H-passivated Si(100)-2×1 with each dimer atom bonded to one H, reaction SnCl4 → SnCl3* + Cl*, 1.18 nm² cell by HSE06-D3(BJ)//r2SCAN+rVV10 (remark: r2SCAN+rVV10 missed its lab check on barriers) → reaction barrier from the adsorbed state 1.77 eV, ΔE$_{TS}$ (vs. separated reactants) 1.20 eV
biaxially strained (−3.0%) clean Si(001)-(2×1), reaction Ge (adatom) + Si (top layer) → Ge (top layer) + Si (adatom) (an adatom's exchange into the top layer), 2.22 nm² cell by r2SCAN+rVV10 (remark: not checked against measurements; a spin crossing wasn't calculated; a structure isn't fully relaxed; its electronic state is in doubt) → activation energy barrier (E$_a$) 1.29 eV, reverse barrier 0.99 eV
otherwise H-covered GaN(0001), reaction NH2* + H* → NH3(g) (recombinative desorption) at two neighbouring top atoms (Sc-NH2 and Ga-H), H on three top atoms in four, 1.05 nm² cell by r2SCAN+rVV10 (remark: this method missed its lab check on barriers; the surface rearranged as it relaxed) → activation energy barrier (E$_a$) 2.23 eV, reverse activation energy from the adsorbed products 0.61 eV, effective energy barrier including the desorption step (largest climb from any state to any later state) 3.18 eV
AlN(0001) with 3/4 ML NH$_2$ and 1/4 ML NH$_3$ on the top-layer Al atoms, reaction N-H* + HfCp(NMe2)3 → N-Hf(NMe2)3* + CpH (HfCp(NMe2)3 = (cyclopentadienyl)tris(dimethylamido)hafnium), 1.00 nm² cell by r2SCAN+rVV10 (remark: this method missed its lab check on barriers; a lower path may exist; the polar slab has an unscreened field) → reaction barrier from the adsorbed state 3.27 eV, ΔE$_{TS}$ (vs. separated reactants) 2.48 eV